Simulation summary

compound  symmetry  functional  distance to the next valence band [eV]
orthorhombic K4Ag2AsP  Amm2  r²SCAN+rVV10  0.24
trigonal Ca2In2S5  P-3m1  r²SCAN+rVV10  0.00
Zr2Ir2SbAs  Pm  r2SCAN meta-GGA  0.00
C11H6AgNO4  P-1  r²SCAN+rVV10  0.00
monoclinic Li2YScS4  P2/m  r2SCAN meta-GGA  0.00
C30H30HgN4  P-1  r²SCAN+rVV10  0.01
orthorhombic SrCuScSe2S  Cmcm  r2SCAN meta-GGA  0.08
rhombohedral Zr3TiSe8  R-3m  r²SCAN+rVV10  0.00
trigonal Cs3SrCd2Br9  P-3m1  r²SCAN+rVV10  0.00
orthorhombic CaGeN2  Pna21  r2SCAN meta-GGA  0.00
monoclinic Na2Rh2GeO6  C2/m  r2SCAN meta-GGA  0.02
monoclinic CH8BLiN2O  C2/c  r²SCAN+rVV10  0.00
KB3H8  P21/m  r2SCAN meta-GGA  0.14
triclinic Ge2ClF4  P1  r2SCAN meta-GGA  0.12
tetragonal Cs2KHTe  P4/mmm  r²SCAN+rVV10  0.16
rhombohedral RbK2Mg3H9  R-3m  r2SCAN meta-GGA  0.53
orthorhombic NaCuHfS3  Cmcm  r2SCAN meta-GGA  0.24
NaTlBa2Br6  R3  r²SCAN+rVV10  0.75
monoclinic BaCuSbSe3  P21/m  r²SCAN+rVV10  0.12
LuBiTe3  R3m  r²SCAN+rVV10  0.18
LaSc3Se6  P21/m  r2SCAN meta-GGA  0.38
cubic LiAg2AlF6  Fm-3m  r2SCAN meta-GGA  0.00
monoclinic Ta2OCl8  C2/m  r²SCAN+rVV10  0.17
tetragonal BaSm2PtO5  P4/mbm  r2SCAN meta-GGA  0.05